Calculated properties

Crystal & System & Theory & Remark & Result \\
\hline
amorphous Ga-Zn oxide (Ga:Zn = 2:1) & O atom (bonded to 2 Ga and 1 Zn; 3.11 Å from the defect) at an O vacancy holding one H (charge +1; as H on metal; the missing O was bonded to 2 Ga and 1 Zn; nearest metals Ga at 2.1 Å, Zn at 2.4 Å, Ga at 2.5 Å, Ga at 2.6 Å and Zn at 3.2 Å) & HSE06 on r²SCAN geometries & such values missed their lab check; a learned potential made the glass & quadrupole coupling C_Q of ¹⁷O 5.54 MHz \\
amorphous ternary oxide containing indium and gallium in a mole ratio of 3 to 1 & O atom (bonded to 2 In and 1 Ga; 3.43 Å from the defect) at an O vacancy (charge 0; the missing O was bonded to 3 In; nearest metals In at 1.6 Å, In at 1.8 Å, In at 2.3 Å, Ga at 3.6 Å and In at 3.8 Å) & LAK on r²SCAN geometries & such values missed their lab check; a learned potential made the glass; the sign means little, as η is near 1 & quadrupole coupling C_Q of ¹⁷O -3.68 MHz \\
amorphous ternary oxide containing indium and gallium in a mole ratio of 1 to 5 & O atom (bonded to 3 Ga; 3.76 Å from the defect) at interstitial H (charge -1; as H on metal; nearest metals Ga at 1.5 Å, In at 2.5 Å, Ga at 2.8 Å, Ga at 2.9 Å and Ga at 3.2 Å) & HSE06 on r²SCAN geometries & such values missed their lab check; a learned potential made the glass; usually not the lowest form at this charge & quadrupole coupling C_Q of ¹⁷O 3.58 MHz \\
amorphous ternary oxide containing indium and gallium in a mole ratio of 2 to 1 & O atom (bonded to 3 In and 1 Ga; 2.75 Å from the defect) at an O vacancy (charge +2; the missing O was bonded to 4 In; nearest metals In at 2.3 Å, In at 2.4 Å, In at 2.5 Å, In at 2.8 Å and In at 3.0 Å) & r²SCAN & such values missed their lab check; a learned potential made the glass & quadrupole coupling C_Q of ¹⁷O -2.68 MHz; field-gradient asymmetry η 0.57 \\
amorphous Ga-Zn oxide (Ga:Zn = 5:1) & O atom (bonded to 3 Ga; 2.83 Å from the defect) at an O vacancy (charge 0; the missing O was bonded to 3 Ga; nearest metals Ga at 1.6 Å, Ga at 1.7 Å, Ga at 2.3 Å, Ga at 3.2 Å and Ga at 3.3 Å) & LAK on r²SCAN geometries & such values missed their lab check; a learned potential made the glass; includes a lasting rearrangement of the glass & quadrupole coupling C_Q of ¹⁷O 5.42 MHz \\
amorphous Ga2O3 & O atom (bonded to 3 Ga; 3.29 Å from the defect) at an O vacancy (charge +2; the missing O was bonded to 3 Ga; nearest metals Ga at 2.0 Å, Ga at 2.2 Å, Ga at 2.6 Å, Ga at 3.1 Å and Ga at 3.4 Å) & HSE06 on r²SCAN geometries & such values missed their lab check; a learned potential made the glass & quadrupole coupling C_Q of ¹⁷O 5.14 MHz \\
amorphous ternary oxide containing indium and gallium in a mole ratio of 1 to 2 & O atom (bonded to 2 In and 2 Ga; 3.65 Å from the defect) at interstitial H (charge +1; as a hydroxyl; nearest metals Ga at 2.3 Å, In at 2.7 Å, Ga at 3.1 Å, In at 3.3 Å and Ga at 3.3 Å) & HSE06 on r²SCAN geometries & such values missed their lab check; a learned potential made the glass & quadrupole coupling C_Q of ¹⁷O -1.45 MHz \\
non-crystalline In–Ga–Zn oxide with [In]:[Ga]:[Zn] = 1:3:2 & O atom (bonded to 1 In, 1 Ga and 2 Zn; 3.36 Å from the defect) at an O vacancy (charge 0; the missing O was bonded to 1 In and 2 Ga; nearest metals Ga at 1.8 Å, In at 1.8 Å, Ga at 2.8 Å, Ga at 3.3 Å and Zn at 3.3 Å) & r²SCAN & such values missed their lab check; a learned potential made the glass & quadrupole coupling C_Q of ¹⁷O -2.88 MHz; field-gradient asymmetry η 0.52 \\
amorphous ternary oxide containing indium and gallium in a mole ratio of 1 to 1 & O atom (bonded to 3 In; 2.38 Å from the defect) at interstitial H (charge +1; as a hydroxyl; nearest metals In at 2.5 Å, Ga at 2.7 Å, In at 2.7 Å, In at 2.8 Å and Ga at 2.9 Å) & LAK on r²SCAN geometries & such values missed their lab check; a learned potential made the glass & quadrupole coupling C_Q of ¹⁷O 3.81 MHz \\
amorphous ternary oxide containing gallium and zinc in a mole ratio of 1 to 1 & O atom (bonded to 3 Ga; 3.76 Å from the defect) at an O vacancy (charge +2; the missing O was bonded to 1 Ga and 2 Zn; nearest metals Ga at 2.3 Å, Zn at 2.4 Å, Zn at 2.9 Å, Ga at 2.9 Å and Ga at 3.1 Å) & HSE06 on r²SCAN geometries & such values missed their lab check; a learned potential made the glass & quadrupole coupling C_Q of ¹⁷O 6.58 MHz \\
non-crystalline In–Ga–Zn oxide with [In]:[Ga]:[Zn] = 2:3:1 & O atom (bonded to 1 In, 2 Ga and 1 Zn at 1.88 to 2.27 Å), non-defective cell, melt-quench realization 8 & HSE06 on r²SCAN geometries & such values missed their lab check; a learned potential made the glass & quadrupole coupling C_Q of ¹⁷O 4.33 MHz \\
amorphous ternary oxide containing indium and zinc in a mole ratio of 2 to 1 & O atom (bonded to 3 In and 1 Zn; 2.78 Å from the defect) at an O vacancy with one H 3.3 Å away (charge -1; as H on metal; the missing O was bonded to 3 In and 1 Zn; the metals nearest to the vacant site are In at 1.8 Å, In at 1.9 Å, In at 2.0 Å, In at 3.4 Å and In at 3.5 Å) & HSE06 on r²SCAN geometries & such values missed their lab check; a learned potential made the glass; metals trap two of the electrons, and in HSE06 such forms are almost never as stable as charge +1 & quadrupole coupling C_Q of ¹⁷O 1.62 MHz \\